Crystal	Case	Functional	Remark	Result
α-cristobalite SiO₂(101) with a single-silanol density of 4.9 × 10^14 cm⁻²	etch step (*O)3SiF + HF(g) + NH3(g) → (*O)2SiF2 + *OH + NH3(g) (HF breaking the Si-O back bond, with NH3 as the proton's relay), 1.63 nm² slab cell	ωB97M-V//r2SCAN+rVV10	not checked against measurements; a better way to the gas may need less	energy of the desorbed gaseous product relative to its adsorbed state 0.60 eV
baddeleyite-type hafnium oxide	niobium–indium defect pair (Nb(Hf)–In(Hf)), M_tot = 1 μ_B at q = +1, M_tot = 0 μ_B at q = 0	HISS	such values missed their lab check	effective vibrational quantum ħΩ at charge +1 along the generalized coordinate Q between charge states +1 and 0 28 meV; lattice relaxation energy in charge state 0, starting from the relaxed structure of charge state +1 1.44 eV; Huang–Rhys factor in charge state 0, starting from the geometry of charge state +1 42; effective vibrational quantum ħΩ at charge 0 along the generalized coordinate Q between charge states +1 and 0 30 meV; emission FWHM at 0 K for electron capture in charge state +1 0.55 eV